DFT results

Calculations on an O atom (bonded to 4 In; 3.01 Å from the defect) at an O vacancy holding two H (charge 0; as two H on metals; the missing O was bonded to 3 In; nearest metals In at 2.0 Å, In at 2.1 Å, In at 2.2 Å, In at 3.3 Å and Zn at 3.3 Å) in amorphous ternary oxide containing indium and zinc in a mole ratio of 5 to 1 with LAK on r2SCAN geometries (remark: such values missed their lab check; a learned potential made the glass) yield an electric quadrupole coupling constant C_Q of the O-17 nucleus of 1.78 MHz.
With r²SCAN, we obtain for an O atom (bonded to 2 Ga and 1 Zn; 2.87 Å from the defect) at an O vacancy (charge 0; the missing O was bonded to 2 Ga and 2 Zn; nearest metals Zn at 1.5 Å, Ga at 1.5 Å, Zn at 2.3 Å, Ga at 2.3 Å and Ga at 3.5 Å) in amorphous InGaZnO_x (In/Ga/Zn molar ratio 1/3/2) (remark: such values missed their lab check; a learned potential made the glass) an electric quadrupole coupling constant C_Q of the O-17 nucleus of 4.59 MHz and an electric field gradient asymmetry parameter of 0.73.
With LAK on r2SCAN geometries, we obtain for an O atom (bonded to 2 Ga and 2 Zn; 3.38 Å from the defect) at interstitial H (charge -1; as a hydroxyl; nearest metals Ga at 2.4 Å, Ga at 2.5 Å, Zn at 2.8 Å, Ga at 2.9 Å and Ga at 3.0 Å) in amorphous ternary oxide containing gallium and zinc in a mole ratio of 5 to 1 (remark: such values missed their lab check; a learned potential made the glass; metals trap two of the electrons; includes a lasting rearrangement of the glass; the sign means little, as η is near 1) an electric quadrupole coupling constant C_Q of the O-17 nucleus of 3.04 MHz.
With HSE06 on r2SCAN geometries, we obtain for an O atom (bonded to 1 In and 2 Ga; 3.39 Å from the defect) at an O vacancy holding one H (charge -1; as H on metal; the missing O was bonded to 4 In; nearest metals In at 2.0 Å, In at 2.1 Å, In at 2.3 Å, In at 2.4 Å and In at 3.8 Å) in amorphous ternary oxide containing indium and gallium in a mole ratio of 1 to 1 (remark: such values missed their lab check; a learned potential made the glass; it may ionize in a larger cell; metals trap two of the electrons, and in HSE06 such forms are almost never as stable as charge +1) an electric quadrupole coupling constant C_Q of the O-17 nucleus of 5.53 MHz.
Calculations on an O atom (bonded to 1 In and 2 Ga; 3.94 Å from the defect) at interstitial H (charge -1; as a hydroxyl; nearest metals Ga at 2.4 Å, In at 2.5 Å, Ga at 2.7 Å, Zn at 2.7 Å and In at 2.7 Å) in amorphous In-Ga-Zn oxide (In:Ga:Zn = 2:1:1) with r²SCAN (remark: such values missed their lab check; a learned potential made the glass; metals trap two of the electrons, and in HSE06 such forms are almost never as stable as charge +1; includes a lasting rearrangement of the glass) yield an electric quadrupole coupling constant C_Q of the O-17 nucleus of 6.32 MHz and an electric field gradient asymmetry parameter of 0.13.
Calculations on an O atom (bonded to 1 In and 2 Ga; 2.64 Å from the defect) at an O vacancy holding one H (charge +1; as H on metal; the missing O was bonded to 1 In, 2 Ga and 1 Zn; nearest metals Ga at 1.8 Å, In at 2.0 Å, Ga at 2.6 Å, Zn at 3.1 Å and Ga at 3.2 Å) in amorphous InGaZnO_x (In/Ga/Zn molar ratio 3/2/1) with LAK on r2SCAN geometries (remark: such values missed their lab check; a learned potential made the glass) yield an electric quadrupole coupling constant C_Q of the O-17 nucleus of 3.75 MHz.
With r²SCAN, we obtain for an O atom (bonded to 3 In; 2.94 Å from the defect) at an O vacancy holding two H (charge 0; as two H on metals; the missing O was bonded to 3 In and 1 Ga; nearest metals Ga at 1.9 Å, In at 2.3 Å, In at 2.4 Å, In at 2.8 Å and Zn at 3.3 Å) in a-InGaZnO₄ (low density, 5.53 g/cc) (remark: such values missed their lab check; a learned potential made the glass; includes a lasting rearrangement of the glass) an electric quadrupole coupling constant C_Q of the O-17 nucleus of 5.54 MHz and an electric field gradient asymmetry parameter of 0.68.
With LAK on r2SCAN geometries, we obtain for an O atom (of a hydroxyl; neighbours Zn at 1.96 Å (which has 5 O), Zn at 2.08 Å (4 O); H at 0.970 Å; 0.97 Å from the defect) at interstitial H (charge -1; as a hydroxyl; nearest metals Ga at 2.5 Å, Zn at 2.6 Å, Zn at 2.8 Å, Zn at 2.8 Å and Ga at 3.1 Å) in amorphous ternary oxide containing gallium and zinc in a mole ratio of 1 to 1 (remark: such values missed their lab check; a learned potential made the glass; metals trap two of the electrons; includes a lasting rearrangement of the glass; the sign means little, as η is near 1) an electric quadrupole coupling constant C_Q of the O-17 nucleus of -6.50 MHz and an electric field gradient asymmetry parameter of 0.99.
Calculations on an O atom (bonded to 1 In, 1 Ga and 2 Zn; to 1 In, 1 Ga and 1 Zn without the defect; 3.97 Å from the defect) at interstitial H (charge +1; as a hydroxyl; nearest metals Ga at 2.5 Å, Ga at 2.5 Å, Zn at 2.9 Å, In at 3.0 Å and In at 4.0 Å) in amorphous InGaZnO_x (In/Ga/Zn molar ratio 1/2/1) with LAK on r2SCAN geometries (remark: such values missed their lab check; a learned potential made the glass; includes a lasting rearrangement of the glass) yield an electric quadrupole coupling constant C_Q of the O-17 nucleus of -2.47 MHz.
With LAK on r2SCAN geometries, we obtain for an O atom (bonded to 1 In and 2 Ga; 3.23 Å from the defect) at interstitial H (charge -1; as a hydroxyl; nearest metals In at 2.4 Å, Ga at 2.5 Å, Ga at 2.7 Å, In at 2.8 Å and In at 2.8 Å) in amorphous InGaZnO_x (In/Ga/Zn molar ratio 1/4/1) (remark: such values missed their lab check; a learned potential made the glass; metals trap two of the electrons, and in HSE06 such forms are almost never as stable as charge +1; includes a lasting rearrangement of the glass) an electric quadrupole coupling constant C_Q of the O-17 nucleus of 6.25 MHz.
With r²SCAN, we obtain for an O atom (bonded to 2 In and 1 Ga at 1.82 to 2.13 Å) in amorphous ternary oxide containing indium and gallium in a mole ratio of 1 to 5 (defect-free, quenched sample 7) (remark: such values missed their lab check; a learned potential made the glass) an electric quadrupole coupling constant C_Q of the O-17 nucleus of 5.03 MHz and an electric field gradient asymmetry parameter of 0.12.
Calculations on an O atom (bonded to 4 In; 3.92 Å from the defect) (the lower in coupling of 2 such) at two interstitial H from a split H2 (charge 0; as one H on metal and a hydroxyl; the metals nearest to either H are In at 1.8 Å, In at 2.6 Å, In at 2.6 Å, In at 2.6 Å and In at 2.7 Å) in amorphous InGaZnO_x (In/Ga/Zn molar ratio 4/1/1) with r²SCAN (remark: such values missed their lab check; a learned potential made the glass) yield an electric quadrupole coupling constant C_Q of the O-17 nucleus of 2.58 MHz and an electric field gradient asymmetry parameter of 0.51.